Nb$_2$MoTe$_6$ in C2/m; DFT-LDA; calculated VBM–CBM gap: 0.00 eV
Ba$_2$Cu$_2$HfS$_5$ in C2/m, (010) facet, 7.8 Å thick film; HISS; calculated VBM–CBM gap: 2.64 eV
Ir4SbAs3Te4 in P1; r²SCAN0; calculated VBM–CBM gap: 2.22 eV
In2S3 in R-3c; HSE; calculated VBM–CBM gap: 1.45 eV; vs experimental value: In2S3 (I41/amd): band gap 2.1 eV
K2NiO2 in I4/mmm; r²SCAN+rVV10; calculated VBM–CBM gap: 1.54 eV
Hf9TaNb2O3 in P-3m1; HSE; calculated VBM–CBM gap: 0.00 eV
Au$_8$CuIn$_2$ in Immm, (001) facet, 17.7 Å thick film; HISS; calculated VBM–CBM gap: 0.00 eV
MgZrAg in P4/nmm, (101) facet, 12.6 Å thick film; r²SCAN+SOC; calculated VBM–CBM gap: 0.00 eV
Mg$_2$Y$_3$ in P4/mmm, (101) facet, 10.9 Å thick film; HSE12s; calculated VBM–CBM gap: 0.00 eV
Co$_4$ZnGa$_3$ in R$\bar{3}$m, (10$\bar{1}$0) facet, 3.5 Å thick film; HSE; calculated VBM–CBM gap: 0.00 eV
MgC$_2$ in P4$_2$/mnm, (100) facet, 3.9 Å thick film; GW (G0W0 from r²SCAN); calculated VBM–CBM gap: 6.60 eV
La$_4$AlInO in I4mm; vdW-DF-cx; calculated VBM–CBM gap: 0.00 eV